GGA-PBEsol run on CdZn₃S₂Se₂ (space group R3m), Bi-for-Zn substitution (Bi(Zn)) (next to 4 S), 1 in every 12 substituted (remark: doubtful: the moment doesn't fit the electron count, so bands are partly filled on this k-mesh) finished: total magnetic moment per cell = 0.704 μ_B, largest single-site spin moment (m_max) = 0.191 μ_B
r2SCAN+D4 run on In4P3As (space group I212121), neutral As vacancy, 32-atom cell (remark: doubtful: the moment doesn't fit the electron count, so bands are partly filled on this k-mesh) finished: total magnetic moment per cell = 0.556 μ_B, largest single-site spin moment (m_max) = 0.039 μ_B
PBEsol+SOC run on Ca6ZrSe8 (space group Fm-3m), neutral Ca interstitial, 30-atom cell (remark: doubtful: the moment doesn't fit the electron count, so bands are partly filled on this k-mesh) finished: total magnetic moment per cell = 0.691 μ_B, largest single-site spin moment (m_max) = 0.318 μ_B, largest magnitude of the atomic orbital moment μL = 0.011 μ_B
LDA run on WMo2S3Se3 (space group P3m1), Bi substituting for Se (site 2 of 3), 1 in 12 (remark: doubtful: the moment doesn't fit the electron count, so bands are partly filled on this k-mesh) finished: total magnetic moment per cell = 0.780 μ_B, largest single-site spin moment (m_max) = 0.093 μ_B
HSE06 run on Pd₃Ni (space group P4/mmm), neutral Ni monovacancy (V(Ni)), 32-atom simulation cell (remark: doubtful: the run may have ended in a false, metastable or unconverged electronic or spin state) finished: total magnetic moment per cell = 14.27 μ_B, largest single-site spin moment (m_max) = 1.385 μ_B
LDA run on LuSi₂NbO₈ (space group I4̄), Sb-for-Si substitution (Sb(Si)) (site 2 of 2), 1 in every 8 substituted (remark: doubtful) finished: total magnetic moment per cell = 0.000 μ_B, largest single-site spin moment (m_max) = 0.000 μ_B
HISS run on CaLa2CoO6 (space group R-3), neutral Ca-on-La antisite, 30-atom cell finished: total magnetic moment per cell = 4 μ_B, largest single-site spin moment (m_max) = 2.112 μ_B
PBEsol+U run on Li₃CuCl₄ (space group R3m), O-for-Cl substitution (O(Cl)) (site 4 of 4), 1 in every 16 substituted finished: total magnetic moment per cell = 1.001 μ_B, largest single-site spin moment (m_max) = 0.294 μ_B